DFT results

Formula; Symmetry; Case; Theory; Energy of formation [eV per atom]
Y7Ca2Rb7Se16; R3m, rhombohedral; -; r2SCAN+rVV10; -2.0
Al5Mo2Ti7; R-3m, rhombohedral; -; PBE; -0.4
AgNaSe; Fddd, orthorhombic; spin-restricted; r2SCAN+rVV10; -0.7
Cs2AgAuS2; Pmma; -; r2SCAN+rVV10; -0.8
Co3Sr4O9; Imm2, orthorhombic; -; r2SCAN+U; -2.2
CoCuF6; C2, monoclinic; -; r2SCAN+U; -1.9
Nb3LaO6; R-3, rhombohedral; -; r2SCAN; -2.8
InMgPTe; R3m, rhombohedral; -; HSEsol; -0.6
BePt2; Cmcm, orthorhombic; -; PBEsol; -0.5
Sn2LuLaLi2; P-3m1, trigonal; -; r2SCAN; -0.7
Tl4CsI5; P4/m, tetragonal; -; r2SCAN+rVV10; -0.9
KPdI3; Cmmm; -; r2SCAN+rVV10; -0.7
CoFeHf2As2; I-42d, tetragonal; -; PBE; -0.6
Rb6O2Br4; R-3c, rhombohedral; -; r2SCAN+rVV10; -1.6
OsGd2O7; Cmcm, orthorhombic; -; r2SCAN; -2.4
IrCoS3; Pna21, orthorhombic; -; r2SCAN+rVV10; -0.5
VLuSr2O6; Cmc21, orthorhombic; -; r2SCAN; -3.2
CdBaH4; Cmc21, orthorhombic; -; r2SCAN; -0.3
AlPt4Si; P4/mmm, tetragonal; -; r2SCAN; -0.9
TlCa2MnO5; Ima2; -; r2SCAN+U; -2.3
ordered Zr0.5Ti0.5N; R-3m, rhombohedral; -; r2SCAN; -1.9
MnReSi; Pnma, orthorhombic; -; r2SCAN; -0.2
Ca2MnOsO6; P21/m; -; r2SCAN; -2.3
PtNiRb2Cl6; Fm-3m, cubic; -; r2SCAN+rVV10; -1.4